{"compound": "ordered Zr0.5Ti0.5O2", "space_group": "Cmm2", "method": "r2SCAN", "maximum electromechanical coupling coefficient k_t² [%]": 10.6, "maximum longitudinal piezoelectric coefficient d33 [pC/N]": 14.7, "highest longitudinal piezoelectric stress constant [C/m²]": 3.16, "largest transverse piezoelectric stress coefficient e31,f of a film clamped in plane [C/m²]": 2.32, "maximum piezoelectric voltage constant g33 [mV m/N]": 41.5, "highest thin-film figure of merit for energy harvesting (e31,f²/ε) [GPa]": 19.5}
{"compound": "zircon-type BO4Ta", "system": "temperature: 300, grain: 20", "method": "Boltzmann equation in PET-MAD, on a structure that the potential relaxed and DFT didn't", "relative coherence contribution to the lattice thermal conductivity at 300 K (BTE, machine-learned potential) [%]": 1, "fractional four-phonon scattering rate Γ4/Γ_tot of heat-carrying phonons at 300 K from the Boltzmann transport equation (BTE) using an ML interatomic potential [%]": 3, "MFP below which phonons contribute 50% of κ_lat at 300 K (ML potential, BTE) [nm]": 177.6, "mean LTC in 20 nm grains at 300 K from Boltzmann transport calculations using a machine-learned force field [W/(m·K)]": 8.41}
{"compound": "F6NaSbSr", "space_group": "P3", "method": "r2SCAN", "V/N [Å3/atom]": 13.9}
{"compound": "BRbSe3Tl2", "space_group": "P-1", "method": "r²SCAN+rVV10", "ρ [g/cc]": 6.16, "atomisation energy per atom [eV per atom]": 3.47}